HISS gives Ga-site Co (Co_Ga) in alpha-GaN (net spin 5 μB at charge +1 and 4 μB at charge 0) a total mass-weighted distortion ΔQ (+1/0) of 0.95 amu^½ Å and a ΔR_max between charge states +1 and 0 of 0.05 angstrom.

r2SCAN meta-GGA gives N-site P (P_N) in beta-Si3N4 [P63/m, #176] (on the N site with 3 Si neighbours at a mean 1.73 Å, net spin 1 μB at charge +1 and 0 μB at charge 0, in a metastable form at charge 0) (remark: one charge is never the lowest (negative U)) a total mass-weighted distortion ΔQ (+1/0) of 1.04 amu^½ Å and a ΔR_max between charge states +1 and 0 of 0.14 angstrom.

HISS gives a vacant Hf site (Va_Hf) in monoclinic HfO2 (net spin 0 μB at charge 0 and 1 μB at charge -1) a total mass-weighted distortion ΔQ (0/-1) of 5.45 amu^½ Å and a ΔR_max between charge states 0 and -1 of 0.81 angstrom.

HISS gives an oxygen divacancy (Va_O–Va_O) in cubic In2O3 (net spin 1 μB at charge +3 and 0 μB at charge +2, in a metastable form at charge +3) (remark: one charge is never the lowest (negative U); the pair isn't bound at some charges) a total mass-weighted distortion ΔQ (+3/+2) of 3.17 amu^½ Å and a ΔR_max between charge states +3 and +2 of 0.25 angstrom.

HISS gives a vacant Zn site next to H in an interstitial position (Va_Zn–H_i) in InGaZnO4 [P2/m, #10] (with its cations ordered, net spin 1 μB at charge 0 and 0 μB at charge -1) (remark: one charge is never the lowest (negative U)) a total mass-weighted distortion ΔQ (0/-1) of 4.78 amu^½ Å and a ΔR_max between charge states 0 and -1 of 0.38 angstrom.

r2SCAN meta-GGA predicts that Si-site Pt (Pt_Si) in alpha-quartz SiO2 [P3221, #154] (net spin 2 μB at charge 0 and 1 μB at charge -1) has a total mass-weighted distortion ΔQ (0/-1) of 5.61 amu^½ Å and a ΔR_max between charge states 0 and -1 of 0.79 angstrom.

r2SCAN meta-GGA predicts that an oxygen divacancy (Va_O–Va_O) in beta-Ga2O3 [C2/m, #12] (on the O site with 3 Ga neighbours at a mean 1.91 Å and the O site with 4 Ga neighbours at a mean 2.01 Å, net spin 1 μB at charge +3 and 0 μB at charge +2, in a metastable form at charge +2) (remark: one charge is never the lowest (negative U); the pair isn't bound at some charges) has a total mass-weighted distortion ΔQ (+3/+2) of 5.17 amu^½ Å and a ΔR_max between charge states +3 and +2 of 0.53 angstrom.

r2SCAN meta-GGA gives Al-site Ca (Ca_Al) in alpha-Al2O3 (net spin 1 μB at charge 0 and 0 μB at charge -1) a total mass-weighted distortion ΔQ (0/-1) of 1.05 amu^½ Å and a ΔR_max between charge states 0 and -1 of 0.09 angstrom.